Computed values

Q: What does PBEsol+DMFT give for B2 CoFe (uniaxial strain ε = -0.8% along [001])?
A: The largest long-lived d-shell local moment in the paramagnetic state is 2.276 μB and the max. instantaneous d moment is 2.595 μB.

Q: What does PBEsol+DMFT give for Ba2Ni3O5 (Immm) (lattice fixed to that of Ba2Cu3O5)?
A: The largest long-lived d-shell local moment in the paramagnetic state is 1.879 μB and the max. instantaneous d moment is 1.913 μB.

Task: estimate the PBEsol+DMFT result for Sr2PdGa3 (P6_3/mmc).
Answer: largest long-lived d-shell local moment in the paramagnetic state 0.005 μB, max. instantaneous d moment 0.693 μB and quasiparticle mass enhancement 1.003

Q: What does PBEsol+DMFT give for TaCoIr (Pmmm)?
A: The largest long-lived d-shell local moment in the paramagnetic state is 0.199 μB, the max. instantaneous d moment is 1.468 μB and the quasiparticle mass enhancement is 1.241.

Task: estimate the PBEsol+DMFT result for Ba2CuO3 (Immm) (uniaxial strain ε = +2.4% along [010]).
Answer: largest long-lived d-shell local moment in the paramagnetic state 0.045 μB, max. instantaneous d moment 0.673 μB and quasiparticle mass enhancement 1.161

Q: What does PBEsol+DMFT give for TiNi5As (P4/mmm)?
A: The largest long-lived d-shell local moment in the paramagnetic state is 0.042 μB, the max. instantaneous d moment is 1.601 μB and the quasiparticle mass enhancement is 1.303.

Q: What does PBEsol+DMFT give for hexagonal nickel nitride?
A: The largest long-lived d-shell local moment in the paramagnetic state is 0.089 μB, the max. instantaneous d moment is 1.073 μB and the quasiparticle mass enhancement is 1.547.

Task: estimate the PBEsol+DMFT result for Hg4MnSe4Te (I-4).
Answer: largest long-lived d-shell local moment in the paramagnetic state 4.751 μB and max. instantaneous d moment 4.778 μB

Task: estimate the PBEsol+DMFT result for copper(II) sulfide (CuS) (P6_3/mmc).
Answer: largest long-lived d-shell local moment in the paramagnetic state 0.028 μB, max. instantaneous d moment 0.508 μB and quasiparticle mass enhancement 1.025

Task: estimate the PBEsol+DMFT result for Ba2VO3 (C2/m) (on the lattice of Sr2VO3).
Answer: largest long-lived d-shell local moment in the paramagnetic state 2.868 μB and max. instantaneous d moment 2.978 μB

Q: What does PBEsol+DMFT give for SrMnAl3 (Pm-3m)?
A: The largest long-lived d-shell local moment in the paramagnetic state is 0.097 μB, the max. instantaneous d moment is 1.859 μB and the quasiparticle mass enhancement is 1.135.

Task: estimate the PBEsol+DMFT result for Mn3CoPd2 (P4/mmm).
Answer: largest long-lived d-shell local moment in the paramagnetic state 3.939 μB and max. instantaneous d moment 4.025 μB

Task: estimate the PBEsol+DMFT result for CsCl-type cobalt monosilicide (Pm-3m) (-1.5% equibiaxial strain in (001)).
Answer: largest long-lived d-shell local moment in the paramagnetic state 0.254 μB, max. instantaneous d moment 1.311 μB and quasiparticle mass enhancement 1.455

Q: What does PBEsol+DMFT give for corundum-type V2O3 (R-3c) (+1.12% shear strain between [0001] and [11-20])?
A: The largest long-lived d-shell local moment in the paramagnetic state is 1.644 μB, the max. instantaneous d moment is 2.072 μB and the quasiparticle mass enhancement is 4.942.

Task: estimate the PBEsol+DMFT result for Li2NiBr5 (Cm).
Answer: largest long-lived d-shell local moment in the paramagnetic state 0.543 μB, max. instantaneous d moment 1.271 μB and quasiparticle mass enhancement 2.356

Task: estimate the PBEsol+DMFT result for FeIr2 (Fmmm).
Answer: largest long-lived d-shell local moment in the paramagnetic state 1.181 μB, max. instantaneous d moment 2.131 μB and quasiparticle mass enhancement 1.951

Q: What does PBEsol+DMFT give for L10 NiPt (P4/mmm)?
A: The largest long-lived d-shell local moment in the paramagnetic state is 0.313 μB, the max. instantaneous d moment is 1.064 μB and the quasiparticle mass enhancement is 1.605.

Task: estimate the PBEsol+DMFT result for ordered Sr0.5Ca0.5PdO3 (Amm2) (uniaxial strain ε = -1.6% along [010]).
Answer: largest long-lived d-shell local moment in the paramagnetic state 0.000 μB and max. instantaneous d moment 1.115 μB

Task: estimate the PBEsol+DMFT result for ReFeRhGe (F-43m).
Answer: largest long-lived d-shell local moment in the paramagnetic state 1.871 μB and max. instantaneous d moment 2.269 μB

Q: What does PBEsol+DMFT give for ZrNb2CrC4 (R3m)?
A: The largest long-lived d-shell local moment in the paramagnetic state is 1.606 μB and the max. instantaneous d moment is 2.393 μB.

Task: estimate the PBEsol+DMFT result for TiMn2Se6 (P-3m1) (external pressure of 4 GPa).
Answer: largest long-lived d-shell local moment in the paramagnetic state 2.958 μB and max. instantaneous d moment 3.232 μB

Task: estimate the PBEsol+DMFT result for CaMnAsH (P4/nmm) (at 15 GPa).
Answer: largest long-lived d-shell local moment in the paramagnetic state 1.718 μB and max. instantaneous d moment 2.491 μB

Q: What does PBEsol+DMFT give for Nb2Co (P-3m1) (-3% equibiaxial strain in (0001))?
A: The largest long-lived d-shell local moment in the paramagnetic state is 0.579 μB, the max. instantaneous d moment is 1.747 μB and the quasiparticle mass enhancement is 1.697.

Task: estimate the PBEsol+DMFT result for Mg3HfTi2Pt6 (Cmmm).
Answer: largest long-lived d-shell local moment in the paramagnetic state 0.430 μB, max. instantaneous d moment 1.639 μB and quasiparticle mass enhancement 1.322

Q: What does PBEsol+DMFT give for ordered Hf0.5Ti0.5Cl3 (Fm-3m)?
A: The largest long-lived d-shell local moment in the paramagnetic state is 1.922 μB and the max. instantaneous d moment is 2.076 μB.

Task: estimate the PBEsol+DMFT result for PbNiPt2O6 (Cmmm).
Answer: largest long-lived d-shell local moment in the paramagnetic state 1.773 μB and max. instantaneous d moment 1.857 μB

Q: What does PBEsol+DMFT give for Li14Mn2O9 (P-3) (+1% biaxial strain in the (0001) plane)?
A: The largest long-lived d-shell local moment in the paramagnetic state is 4.763 μB and the max. instantaneous d moment is 4.787 μB.

Q: What does PBEsol+DMFT give for LuMn2Sn2 (I4/mmm) (remark: not the ground state)?
A: The largest long-lived d-shell local moment in the paramagnetic state is 3.494 μB and the max. instantaneous d moment is 3.644 μB.

Q: What does PBEsol+DMFT give for Sr2Fe2CP2 (C2/m)?
A: The largest long-lived d-shell local moment in the paramagnetic state is 0.217 μB, the max. instantaneous d moment is 1.721 μB and the quasiparticle mass enhancement is 1.238.

Q: What does PBEsol+DMFT give for ordered TiCl1.5Br1.5 (Amm2) (-1.5% equibiaxial strain in (010))?
A: The largest long-lived d-shell local moment in the paramagnetic state is 0.450 μB, the max. instantaneous d moment is 1.416 μB and the quasiparticle mass enhancement is 1.503.

Q: What does PBEsol+DMFT give for Fe2Pt5Zn (I4/mmm)?
A: The largest long-lived d-shell local moment in the paramagnetic state is 2.536 μB and the max. instantaneous d moment is 2.787 μB.

Q: What does PBEsol+DMFT give for Fe5Pt4Ni (P4/mmm) (uniaxial strain ε = -1.5% along [001])?
A: The largest long-lived d-shell local moment in the paramagnetic state is 2.495 μB and the max. instantaneous d moment is 2.760 μB.